First-principles data

PBE+D3(BJ) predicts that Nb₂S₂TeSe [No. 160] (-0.75% biaxial strain in the (0001) plane) has a density of states within about 0.4 eV of the Fermi level of 0.766 states/eV per atom and a mean in-plane stress, positive in tension of -1.617 GPa.
PBE+D3(BJ) gives NbW2MoS8 [P-6m2] (remark: doubtful) a density of states within about 0.4 eV of the Fermi level of 0.187 states/eV per atom.
PBEsol gives MoWTe₄ [No. 11] (-0.8% biaxial strain in the (001) plane) a density of states within about 0.4 eV of the Fermi level of 0.331 states/eV per atom.
PBE predicts that Hf₃CN₂ [No. 63] has a density of states within about 0.4 eV of the Fermi level of 0.242 states/eV per atom and an energy relative to the I4/mmm order of -5.037 meV/atom.
LDA gives Cu₂Mg₃O₄Cl₂ [No. 139] (at 3 GPa) a density of states within about 0.4 eV of the Fermi level of 0.144 states/eV per atom.
PBE predicts that K4CrPtF12 [R-3m] (remark: doubtful) has a density of states within about 0.4 eV of the Fermi level of 0.218 states/eV per atom and a spin polarisation near the Fermi level of 97.60 %.
LDA gives Ag2CuIn [P3m1] (at 2 GPa) a density of states within about 0.4 eV of the Fermi level of 0.303 states/eV per atom.
PBEsol predicts that Cu2CdSnO4 [P-31m] has a density of states within about 0.4 eV of the Fermi level of 0.171 states/eV per atom and an energy relative to the P-3m1 order of -214.1 meV/atom.
PBEsol predicts that iron(II) selenate [No. 63] (remark: not the ground state) has a density of states within about 0.4 eV of the Fermi level of 0.429 states/eV per atom, a spin polarisation near the Fermi level of -78.02 % and a largest spin moment on one atom of 1.568 μB.
r²SCAN gives Co₃Te₄ [No. 227] (+3% biaxial strain in the (001) plane) a density of states within about 0.4 eV of the Fermi level of 0.608 states/eV per atom, a spin polarisation near the Fermi level of -32.38 % and a largest spin moment on one atom of 1.546 μB.
PBE gives Co₂HgO₃ [No. 8] a density of states within about 0.4 eV of the Fermi level of 0.678 states/eV per atom and a largest spin moment on one atom of 2.649 μB.
SCAN gives Sn₂BaS₃ [No. 63] a density of states within about 0.4 eV of the Fermi level of 0.279 states/eV per atom.
TPSS gives Pb3HfNb2O9 [Cmmm] (+2% biaxial strain in the (100) plane, other dimensions held) a density of states within about 0.4 eV of the Fermi level of 0.312 states/eV per atom.
LDA (VWN) predicts that TaW3C2 [P63/mmc] (at 12 GPa) has a density of states within about 0.4 eV of the Fermi level of 0.663 states/eV per atom.
PBEsol gives Al₇Ru₂Nb₃ [No. 69] (-1.5% biaxial strain in the (100) plane) a density of states within about 0.4 eV of the Fermi level of 0.690 states/eV per atom, an energy relative to the unstrained cell of 6.941 meV/atom and a mean in-plane stress, positive in tension of -4.677 GPa.
PBE predicts that Co₉PtFeMn [No. 156] (+1% biaxial strain in the (0001) plane) has a density of states within about 0.4 eV of the Fermi level of 1.270 states/eV per atom, a spin polarisation near the Fermi level of -50.78 %, a largest spin moment on one atom of 3.072 μB, an energy relative to the unstrained cell of 2.653 meV/atom and a mean in-plane stress, positive in tension of 3.684 GPa.